DFT results

Compound & Theory & Remark & Allen-Feldman thermal conductivity at 300 K [W/(m K)] & Thermal diffusivity at 300 K [mm²/s] \\
\hline
a-SnO$_2$–In$_2$O$_3$–SiO$_2$–ZnO (63.3 mol% SnO$_2$, 11.1 mol% In$_2$O$_3$, 15.6 mol% SiO$_2$, 10 mol% ZnO) & r²SCAN+rVV10 & a learned potential made the glass; this method failed its lab check; its conductivities tend to be low & 0.726 & 0.305 \\
a-Ge$_{37}$Te$_{14}$Se$_{49}$ (at.%) & r²SCAN+rVV10 & a learned potential made the glass; this method failed its lab check; its conductivities tend to be low & 0.153 & 0.118 \\
a-Ge$_{12}$As$_{30}$Te$_{26}$S$_{32}$ (at.%) & r²SCAN+rVV10 & a learned potential made the glass; this method failed its lab check; its conductivities tend to be low & 0.143 & 0.109 \\
amorphous C65B28H7 at 1.862 g/cm³ & r²SCAN+rVV10 & a learned potential made the glass; this method failed its lab check; its conductivities tend to be low & 1.51 & 0.863 \\
a-La$_2$O$_3$–BaO (40.8 mol% La$_2$O$_3$, 59.2 mol% BaO) & r²SCAN+rVV10 & a learned potential made the glass; this method failed its lab check; its conductivities tend to be low & 0.607 & 0.332 \\
a-ZnO–In$_2$O$_3$–ZrO$_2$–Ga$_2$O$_3$ (42.8 mol% ZnO, 18.9 mol% In$_2$O$_3$, 31.4 mol% ZrO$_2$, 6.9 mol% Ga$_2$O$_3$) & r²SCAN+rVV10 & a learned potential made the glass; this method failed its lab check; its conductivities tend to be low & 0.853 & 0.331 \\
amorphous Ge38As29Se33 & r²SCAN+rVV10 & a learned potential made the glass; this method failed its lab check; its conductivities tend to be low & 0.198 & 0.133 \\
a-Sb$_{13}$Te$_{39}$Se$_{48}$ (at.%) & r²SCAN+rVV10 & a learned potential made the glass; this method failed its lab check; its conductivities tend to be low & 0.151 & 0.122 \\
a-Al$_2$O$_3$–SiO$_2$ (39.9 mol% Al$_2$O$_3$, 60.1 mol% SiO$_2$) & r²SCAN+rVV10 & a learned potential made the glass; this method failed its lab check; its conductivities tend to be low & 1.09 & 0.528 \\
a-Hf$_{0.8}$Y$_{0.12}$Sr$_{0.08}$O$_{1.7}$N$_{0.11}$ & r²SCAN+rVV10 & a learned potential made the glass; this method failed its lab check; its conductivities tend to be low & 0.774 & 0.322 \\
a-ZrO$_2$–La$_2$O$_3$ (75 mol% ZrO$_2$, 25 mol% La$_2$O$_3$) & r²SCAN+rVV10 & a learned potential made the glass; this method failed its lab check; its conductivities tend to be low & 0.840 & 0.364 \\
amorphous Ti48Ta25Nb7Te20 oxide & r²SCAN+rVV10 & a learned potential made the glass; this method failed its lab check; its conductivities tend to be low & 0.776 & 0.333 \\
a-SiO$_2$–Li$_2$O–Y$_2$O$_3$ (71 mol% SiO$_2$, 21.3 mol% Li$_2$O, 7.7 mol% Y$_2$O$_3$) & r²SCAN+rVV10 & a learned potential made the glass; this method failed its lab check; its conductivities tend to be low & 0.861 & 0.408 \\
a-Ge$_{31}$Sb$_{30}$Se$_{34}$S$_5$ (at.%) & r²SCAN+rVV10 & a learned potential made the glass; this method failed its lab check; its conductivities tend to be low & 0.161 & 0.115 \\
amorphous As34Te66 & r²SCAN+rVV10 & a learned potential made the glass; this method failed its lab check; its conductivities tend to be low & 0.131 & 0.109 \\
a-SiO$_2$–Al$_2$O$_3$ (76.5 mol% SiO$_2$, 23.5 mol% Al$_2$O$_3$) & r²SCAN+rVV10 & a learned potential made the glass; this method failed its lab check; its conductivities tend to be low & 0.911 & 0.517 \\
amorphous As14Te54S32 & r²SCAN+rVV10 & a learned potential made the glass; this method failed its lab check; its conductivities tend to be low & 0.144 & 0.115 \\
a-Ta$_2$O$_5$–SrO–ZrO$_2$–SiO$_2$ (41.8 mol% Ta$_2$O$_5$, 25.5 mol% SrO, 25.5 mol% ZrO$_2$, 7.1 mol% SiO$_2$) & r²SCAN+rVV10 & a learned potential made the glass; this method failed its lab check; its conductivities tend to be low & 0.660 & 0.302 \\
a-HfO$_2$–Al$_2$O$_3$ (82.4 mol% HfO$_2$, 17.6 mol% Al$_2$O$_3$) & r²SCAN+rVV10 & a learned potential made the glass; this method failed its lab check; its conductivities tend to be low & 0.857 & 0.336 \\
a-Al$_2$O$_3$–SiO$_2$–ZrO$_2$ (61.3 mol% Al$_2$O$_3$, 19.4 mol% SiO$_2$, 19.4 mol% ZrO$_2$) & r²SCAN+rVV10 & a learned potential made the glass; this method failed its lab check; its conductivities tend to be low & 1.26 & 0.527 \\
amorphous Si68H20N12 at 2.412 g/cm³ & r²SCAN+rVV10 & a learned potential made the glass; this method failed its lab check; its conductivities tend to be low & 0.675 & 0.358 \\
a-HfO$_2$–La$_2$O$_3$ (92.5 mol% HfO$_2$, 7.5 mol% La$_2$O$_3$) & r²SCAN+rVV10 & a learned potential made the glass; this method failed its lab check; its conductivities tend to be low & 0.833 & 0.336 \\
a-TiO$_2$–Bi$_2$O$_3$–TeO$_2$ (67.8 mol% TiO$_2$, 9.3 mol% Bi$_2$O$_3$, 23 mol% TeO$_2$) & r²SCAN+rVV10 & a learned potential made the glass; this method failed its lab check; its conductivities tend to be low & 0.782 & 0.334 \\
a-Ta$_2$O$_5$–ZrO$_2$–SiO$_2$–BaO (44.9 mol% Ta$_2$O$_5$, 39.1 mol% ZrO$_2$, 8.7 mol% SiO$_2$, 7.2 mol% BaO) & r²SCAN+rVV10 & a learned potential made the glass; this method failed its lab check; its conductivities tend to be low & 0.679 & 0.309 \\
a-Ge$_{23}$Sb$_{42}$Te$_{35}$ (at.%) & r²SCAN+rVV10 & a learned potential made the glass; this method failed its lab check; its conductivities tend to be low & 0.158 & 0.125 \\
a-Ge$_{26}$Se$_{61}$S$_{13}$ (at.%) & r²SCAN+rVV10 & a learned potential made the glass; this method failed its lab check; its conductivities tend to be low & 0.134 & 0.106 \\
a-Bi$_2$O$_3$–Ta$_2$O$_5$ (50 mol% Bi$_2$O$_3$, 50 mol% Ta$_2$O$_5$) & r²SCAN+rVV10 & a learned potential made the glass; this method failed its lab check; its conductivities tend to be low & 0.566 & 0.267 \\
a-Sb$_{39}$Se$_{27}$S$_{34}$ (at.%) & r²SCAN+rVV10 & a learned potential made the glass; this method failed its lab check; its conductivities tend to be low & 0.181 & 0.132 \\
amorphous 55.4SiO$_2$·44.6CaO & r²SCAN+rVV10 & a learned potential made the glass; this method failed its lab check; its conductivities tend to be low & 0.821 & 0.405 \\
amorphous Zr70Ti30 oxide & r²SCAN+rVV10 & a learned potential made the glass; this method failed its lab check; its conductivities tend to be low & 1.10 & 0.424 \\
amorphous Hf65Zr19Y11Ti5 oxide & r²SCAN+rVV10 & a learned potential made the glass; this method failed its lab check; its conductivities tend to be low & 0.865 & 0.340 \\
amorphous Sb26Ge20Se54 & r²SCAN+rVV10 & a learned potential made the glass; this method failed its lab check; its conductivities tend to be low & 0.158 & 0.118 \\